When tetragonal Sr2Pt4Al3Ge in P-4m2 is calculated with DFT (r2SCAN), the number of 4p electrons per germanium atom in filled states is 3.0 and the occupied Ge 4p band center relative to the Fermi level is -3.48 eV.
We ran r²SCAN+rVV10 on tetragonal YAgPo2 in P-42_1m and found that its number of 4d electrons per yttrium atom in filled states is 1.9, its occupied Y 4d band centre relative to the VBM is -2.75 eV, its number of 4d electrons per silver atom in filled states is 9.9, its occupied Ag 4d band centre relative to the VBM is -4.24 eV, its number of 6p electrons per polonium atom in filled states is 4.6 and its occupied Po 6p band centre relative to the VBM is -2.56 eV.
We ran DFT (r2SCAN) on tetragonal La2IrZnC in P4/mmm and found that its Fermi-level density of states g(E_F) in the presence of SOC is 0.60 per eV per atom and its E_coh with spin-orbit coupling is 5.13 eV/atom.
We ran r²SCAN+rVV10 shifted to the HSE06 gap on triclinic Mn2IrS6 in P-1 and found that its 589 nm refractive index for polarization 25° off the c-axis is 3.41, its n(589 nm) at 33° from the b axis is 4.07 and its refractive index along a* (λ = 589 nm) is 4.51.
We ran DFT (r2SCAN) on Sr3Ni2P3 in Cmcm and found that its mean atomic volume is 21.0 Å^3/atom.
When Cs3NaCa2F9 in P-3m1 is calculated with hybrid DFT (HSE06), the calculated E_g (direct) is 0.12 eV.
We ran DFT (r2SCAN) on tetragonal Sr2Rh4GaAs3 in P-4m2 and found that its number of 4d electrons per rhodium atom in filled states is 8.5, its occupied Rh 4d band center relative to the Fermi level is -2.74 eV, its number of 4s electrons per gallium atom in filled states is 1.3, its occupied Ga 4s band center relative to the Fermi level is -6.79 eV, its number of 4p electrons per gallium atom in filled states is 2.1 and its occupied Ga 4p band center relative to the Fermi level is -3.25 eV.
We ran DFT (r2SCAN) on tetragonal Pd4Au3Zn in I4/mmm and found that its perceptual lightness L* is 82, its color coordinate a* is 0.00, its b* is 5 and its CIELAB chroma is 5.
When BaAg2Al5 in Immm is calculated with DFT (r2SCAN), the real permittivity ε′ at 633 nm is 1.9 and the ε″(633 nm) is 36.
We ran DFT (r2SCAN) on Pd5AlSe in P4/mmm and found that its width of the photon-energy range with hyperbolic dispersion is 0.00 eV and its absorptive part ε_2 of the interband dielectric function averaged from 800 to 2500 nm is 43.
When monoclinic potassium dithorium phosphate in C2/c is calculated with DFT (r2SCAN), the dE_g/dP is 43.5 meV/GPa, the calculated derivative of the band gap with respect to ln V is -3.99 eV, the calculated volume deformation potential of the minimum direct band gap is -4.15 eV and the modulus of hydrostatic compression is 91.8 GPa.
When orthorhombic La2CuGa in Pmmn is calculated with DFT (r2SCAN), the mean atomic volume is 24.9 Å^3/atom.